Simulation summary

With PET-OMat-S (machine-learned potential), we obtain for a neutral missing palladium atom (VPd) (next to 2 Mg, 8 Pd and 2 W) in MgPd6W (P4/mmm) (32-atom cell, μi = μi(pure element)) a ΔEf of 2.0 eV. Calculations on the (001) surface of Ca2AgIn (Pmma) (10.5 Å film) with SevenNet-0 (machine-learned potential) yield a specific surface energy of 0.5 J m-2. Calculations on BaGa2Si2 (Cmcm) with HISS yield a near-Fermi-level density of states (DOS, window half-width ≈ 0.4 eV) of 0.104 states/eV per atom. With DFT (PBEsol), we obtain for CuNiTe (P4/nmm) a formation energy per atom of -0.1 eV per atom. Calculations on tin-site bismuth (BiSn) in ordered ZnSn0.5Si0.5O3 (C2) (substitution level 1/4) with DFT (r2SCAN) yield a cell spin magnetic moment of 1 μB and a highest spin moment of any atom of 0.203 μB. With DFT (PBEsol), we obtain for iron-site ruthenium (Ru_Fe) (next to 4 Cr and 4 Fe) in CrFe2V (F-43m) (x_Ru = 6.25%) a lattice constant a of 5.654 angstrom, a ⟨dNN⟩ (dopant site, 8-fold coordination) of 2.482 angstrom and a lattice volume change on a per-atom basis of 1.205 %. Calculations on HfGeO4 (P-421m) with DFT (LDA) yield a CBM effective mass of 0.43 mₑ. Calculations on the (010) surface of CoFe4 (Fmmm) (film thickness 4.0 Å) with optB88-vdW (remark: doubtful) yield a spin polarization around the Fermi energy of -44.59 %. With HSE06+D3, we obtain for a nanosheet of O6Pt2Sn (C2/m) (layer count 1) a computed min. direct gap of 3.784 eV. With DFT (PBEsol), we obtain for RuSc2Zn4 (P4/nmm) a computed band gap of 0.0 eV. With r2SCAN-L, we obtain for a neutral titanium self-interstitial (Ti_i) in AlCuTi6 (P-6m2) (supercell of 24 atoms) a near-Fermi-level density of states (DOS, window half-width ≈ 0.4 eV) of 1.173 states/eV per atom. Calculations on a nanosheet of Cl2O4Sr (Ccce) (number of layers: 2) with HSEsol yield a computed min. direct gap of 4.516 eV.